Crystal & Space group & Theory & Formation energy [eV/atom] & measured \\
\hline
WCl$_6$ & R$\bar{3}$ & r2SCAN+D4 & -1.1 & formation enthalpy = -0.879 eV/atom (298.15 K) \\
YNiAl2 & Cmcm & DFT (PBEsol) & -0.7 & - \\
BaSrTi$_2$O$_6$ & Fm$\bar{3}$m & vdW-DF2 & -3.5 & - \\
B1 RbI & - & B3LYP & -1.7 & formation enthalpy = -328 kJ/mol, or -1.7 eV/atom (298 K) \\